Calculated properties

Q: What does HSE06 give for a Ga dangling bond with three N back-bonds where Ge replaces the Ga, near the Si3N4/Al0.25Ga0.75N interface on the polar faces (site in Al0.25Ga0.75N, distance to interface 1 = 0.6 Å, Al0.25Ga0.75N(0001) metal face next to Si3N4) (remark: one site in one model; a hybrid's energy for a metal is a doubtful reference; not checked against measurements)?
A: The passivation reaction energy (negative if exothermic) exchanging atoms with Ge and α-Ga (Fermi level at mid-gap of Al0.25Ga0.75N) is 1.08 eV.